Calculated properties

| Crystal | Symmetry | Case | Method | Surface energy [J/m²] |
|---|---|---|---|---|
| berthierite (FeSb2S4) | Pnma | (103) surface, ending in S over Fe2SbS | r²SCAN | 0.26 |
| LaCo2Ge2 | I4/mmm, #139 | (1 0 1)-oriented surface, Ge termination above Co | r²SCAN | 1.48 |
| WFeP8 | P-31c, #163 | (10-10)-oriented surface, WP2 termination above 2 P | r²SCAN | 1.38 |
| YbPo | Fm-3m, #225 | (1 1 0)-oriented surface, YbPo termination above YbPo | r2SCAN+rVV10 | 0.82 |
| Na2Cu5Si4O14 | P-1, #2 | (1 2 2)-oriented surface, O (out of SiO) termination above O, Si, Si (out of SiO) and O | r²SCAN | 0.89 |
| GdAg2Si2 | I4/mmm, #139 | (0 0 1)-oriented surface, a half-occupied layer of Ag termination above Si | r²SCAN | 1.33 |
| BeSnSb2 | I-42d | (110) surface, ending in Sb over BeSn | r2SCAN+rVV10 | 0.81 |
| pyrochlore Dy2Sn2O7 | - | (1 1 0)-oriented surface, a half-occupied layer of O termination above a half-occupied layer of DySn, a half-occupied layer of O and DySnO3 | r²SCAN | 1.42 |
| V2AlC MAX phase | P6_3/mmc, #194 | (10-11)-oriented surface, a half-occupied layer of C termination above Al | r²SCAN | 2.64 |
| TlCu6S4 | I4/mmm | (105) surface, ending in Cu over Cu, Cu and S | r²SCAN | 0.25 |
| chalcopyrite BeGeN2 | - | (1 0 1)-oriented surface, a half-occupied layer of N termination above Be | r²SCAN | 3.42 |
| LaNiP | P6_3/mmc, #194 | (10-10)-oriented surface, a half-occupied layer of La termination above NiP | r²SCAN | 1.54 |
| AlF3 | Pm-3m | (100) surface, ending in half a plane of F over AlF2 | r²SCAN | 1.01 |
| Na2O2·8H2O | C2/c, #15 | (1 0 0)-oriented surface, H termination above O | r2SCAN+rVV10 | 0.39 |
| Cr5Se8 | C2/m, #12 | (2 0 -1)-oriented surface, Se termination above Cr, Se and Se | r²SCAN | 0.26 |
| YNiSn | Pnma, #62 | (1 0 1)-oriented surface, Y termination above YNiSn | r²SCAN | 1.12 |
| YOF | Pnma, #62 | (1 0 0)-oriented surface, O termination above Y | r²SCAN | 1.20 |
| SrGaGe | P6_3/mmc, #194 | (10-10)-oriented surface, a half-occupied layer of Sr termination above GaGe | r²SCAN | 0.92 |
| Ca2LaRh | Cmcm, #63 | (0 2 1)-oriented surface, Ca termination above Ca and Rh | r²SCAN | 0.59 |
| tetragonal ThAs2 | - | (0 0 1)-oriented surface, As termination above Th | r²SCAN | 0.75 |
| CaCuP | P63/mmc | (10-11) surface, ending in half a plane of Ca over Cu | r²SCAN | 1.08 |
| SrNiGe | Pnma, #62 | (1 0 0)-oriented surface, Ge termination above Sr | r²SCAN | 0.86 |
| GdScO3 | Pnma, #62 | (0 0 1)-oriented surface, 2 O termination above O | r²SCAN | 1.52 |
| orthorhombic PtGe | - | (0 0 1)-oriented surface, Ge termination above Pt | r²SCAN | 1.10 |